First-principles data

ordered Hg0.5Zn0.5Se0.5Te0.5 (No. 31), (010)-oriented surface, 8.7 Å thick layer by N12-SX → computed smallest direct gap 1.694 eV
KAgZrF6 (P312), Br substituting for F, 8.33% Br by PBEsol → lattice constant c 5.603 Å, mean distance from the doped site to its nearest neighbour 2.491 Å, change in volume per atom 5.459 %
Li2PdTeO6 (No. 146), neutral palladium monovacancy, supercell size: 40 atoms, reference: pure elements by r2SCAN → formation energy 7.57 eV
Li2CaBr4 (No. 12), (010)-oriented surface, 8.5 Å thick layer by HISS → computed smallest direct gap 5.877 eV
IrRh4 (No. 87), (110)-oriented surface, 8.5 Å thick layer by LDA → computed band gap 0.00 eV
RbGeO6I (No. 149), neutral oxygen monovacancy, supercell size: 27 atoms, reference: pure elements by PBEsol → formation energy 1.45 eV
Ga2PSb (P3m1), S substituting for Sb (site 2 of 2), 1 in 8 by PET-MAD-S 1.6 (machine-learned potential) → substitution energy -0.59 eV
RuPtNi2Al2, (110)-cut slab, approximately 8 Å thick, with Ge on the outermost Al sites by r2SCAN → density of states within about 0.2 eV of the Fermi level 0.882 states/eV per atom
Ba2Sr6Ca (No. 12), (100)-oriented surface, 12.5 Å thick layer by r2SCAN (remark: doubtful) → density of states within about 0.2 eV of the Fermi level 1.481 states/eV per atom
dizirconium silicide (No. 189) by PET-MAD-S 1.6 (machine-learned potential) → shear modulus (Hill average) 58.44 GPa, Young's modulus (Hill average) 149.4 GPa, elastic constant C11 190.1 GPa, elastic constant C12 71.95 GPa, elastic constant C13 85.90 GPa, elastic constant C33 147.8 GPa
Ir3Pt (No. 139), (100)-oriented surface, 7.7 Å thick layer by HSE06 (remark: doubtful: it includes the strain energy of another functional's geometry) → surface energy 3.03 J/m2
ordered Ba0.5Sr2.5Pd2Cd2 (No. 5) by r2SCAN → formation energy -0.47 eV/atom
Co2Pt2Ni3 (No. 160), (11-20)-oriented surface, 3.9 Å thick layer by r2SCAN → magnetic moment 1.09 μB/atom
ordered In0.25Ga0.75Se, germanium-on-gallium substitution (site 3 of 3) in a sheet, on 1 of 12 sublattice sites by r2SCAN (remark: doubtful) → work function 4.37 eV
MoCoNi2Si5 (No. 44), (010)-oriented surface, 3.8 Å thick layer by HSE06 → work function 4.78 eV
ordered InAs0.2Sb0.8 (No. 82), tellurium-on-antimony substitution, on 1 of 12 sublattice sites by SevenNet-0 (machine-learned potential) → substitution energy -0.45 eV